| formula | symmetry | case | theory | result | experiment |
|---|---|---|---|---|---|
| TbReCo | Imma | - | r2SCAN meta-GGA | volumetric mass density 12.95 g cm⁻³; E_hull (compound itself excluded from the hull) 70 meV/atom; DOS(E_F) 0.84 per eV per atom | - |
| intermetallic Tb2MgCu6Al9 | P6/mmm, no. 191 | - | DFT (PBEsol) | volumetric mass density 5.60 g cm⁻³; DOS(E_F) 0.22 per eV per atom | - |
| HfMo2O8 | P-3m1 | - | r2SCAN meta-GGA | volumetric mass density 4.54 g cm⁻³; E_hull (compound itself excluded from the hull) -9 meV/atom; cohesive energy E_c 6.22 eV atom⁻¹ | - |
| HfNbWO6(AsO4) | P2 | - | r2SCAN+rVV10 | volumetric mass density 6.22 g cm⁻³; E_hull (compound itself excluded from the hull) 99 meV/atom; cohesive energy E_c 6.29 eV atom⁻¹ | - |
| Y5Si2B8 | P4/mbm, no. 127 | - | r2SCAN meta-GGA | volumetric mass density 4.59 g cm⁻³; E_hull (compound itself excluded from the hull) -16 meV/atom; cohesive energy E_c 6.04 eV atom⁻¹; DOS(E_F) 0.29 per eV per atom | - |
| B5C2 | C2/c, no. 15 | - | r2SCAN+rVV10 | volumetric mass density 2.71 g cm⁻³; E_hull (compound itself excluded from the hull) 52 meV/atom; cohesive energy E_c 6.77 eV atom⁻¹ | - |
| orthorhombic CrVO4 | Cmcm, no. 63 | - | r2SCAN meta-GGA | volumetric mass density 4.04 g cm⁻³; E_hull (compound itself excluded from the hull) -4 meV/atom; cohesive energy E_c 5.75 eV atom⁻¹ | - |
| Sc2NiAs2 | P63mc | no spin | r2SCAN meta-GGA | volumetric mass density 5.66 g cm⁻³; cohesive energy E_c 4.96 eV atom⁻¹; DOS(E_F) 0.109 per eV per atom | - |
| Ca2PbGeTe4 | Cmmm, no. 65 | - | r2SCAN+rVV10 | volumetric mass density 5.81 g cm⁻³; E_hull (compound itself excluded from the hull) 36 meV/atom; cohesive energy E_c 3.77 eV atom⁻¹ | - |
| AgZnGaS3 | Cm | - | r2SCAN meta-GGA | volumetric mass density 4.50 g cm⁻³; E_hull (compound itself excluded from the hull) 22 meV/atom; cohesive energy E_c 3.40 eV atom⁻¹ | - |
| KPtBi | P213 | - | r2SCAN meta-GGA | volumetric mass density 7.63 g cm⁻³; E_hull (compound itself excluded from the hull) 55 meV/atom; cohesive energy E_c 3.31 eV atom⁻¹; DOS(E_F) 0.215 per eV per atom | - |
| GaSbTe | R-3m, no. 166 | - | r2SCAN+D4 | volumetric mass density 5.43 g cm⁻³ | - |
| InGa3Se4 | Pnma | - | r2SCAN+rVV10 | volumetric mass density 5.21 g cm⁻³; E_hull (compound itself excluded from the hull) 22 meV/atom; cohesive energy E_c 3.47 eV atom⁻¹ | - |
| Ba2GeAs4 | I-42d, no. 122 | - | r2SCAN+rVV10 | volumetric mass density 5.23 g cm⁻³; cohesive energy E_c 3.82 eV atom⁻¹ | - |
| La2NiI | P63/mmc | - | DFT (PBEsol) | volumetric mass density 6.47 g cm⁻³; E_hull (compound itself excluded from the hull) 27 meV/atom; DOS(E_F) 0.91 per eV per atom | - |
| intermetallic Nb8AuIn | Cmmm, no. 65 | - | r2SCAN meta-GGA | volumetric mass density 9.58 g cm⁻³; E_hull (compound itself excluded from the hull) 72 meV/atom; cohesive energy E_c 5.75 eV atom⁻¹; DOS(E_F) 1.04 per eV per atom | - |
| MoO3 (molybdenum oxide) | P2/c, no. 13 | - | r2SCAN+U | volumetric mass density 4.43 g cm⁻³; E_hull (compound itself excluded from the hull) -37 meV/atom | MoO3 (orthorhombic, Pnma): density = 4.692 g/cm³ |
| LiFe2V3O8 (lithium iron vanadium oxide) | P4332, no. 212 | - | r2SCAN+U | volumetric mass density 4.58 g cm⁻³; E_hull (compound itself excluded from the hull) -6 meV/atom | - |
| RbCu3Se2 (rubidium copper selenide) | C2/m, no. 12 | - | r2SCAN+rVV10 | volumetric mass density 5.99 g cm⁻³; cohesive energy E_c 3.62 eV atom⁻¹ | - |
| W4Re2C5 (tungsten rhenium carbide) | P63/mmc, no. 194 | spin polarisation off | r2SCAN meta-GGA | volumetric mass density 16.44 g cm⁻³; cohesive energy E_c 7.87 eV atom⁻¹; DOS(E_F) 0.198 per eV per atom | - |
| CaAs2O6 | P63/mcm, no. 193 | - | r2SCAN meta-GGA | volumetric mass density 4.57 g cm⁻³; E_hull (compound itself excluded from the hull) 6 meV/atom; cohesive energy E_c 4.69 eV atom⁻¹ | - |
| B4As3P | I-42m, no. 121 | - | r2SCAN meta-GGA | volumetric mass density 4.72 g cm⁻³; E_hull (compound itself excluded from the hull) 26 meV/atom; cohesive energy E_c 4.79 eV atom⁻¹ | - |
| beta-V2O5 | P21/m, no. 11 | - | r2SCAN+rVV10 | volumetric mass density 3.87 g cm⁻³; E_hull (compound itself excluded from the hull) 16 meV/atom; cohesive energy E_c 5.94 eV atom⁻¹ | V2O5 (Pmmn): density = 3.4 g/cm³ (given as relative density); V2O5 (orthorhombic, Pmmn): cohesive energy = 3802 kJ/mol (atomization energy at 0 K) |
| SrIn2AsP | P-3m1, no. 164 | - | r2SCAN+rVV10 | volumetric mass density 5.19 g cm⁻³; E_hull (compound itself excluded from the hull) 5 meV/atom; cohesive energy E_c 3.55 eV atom⁻¹ | - |